Simulation summary

CsAgF4 (I4/mcm) / r2SCAN+rVV10 / computed Eg (direct) 2.38 eV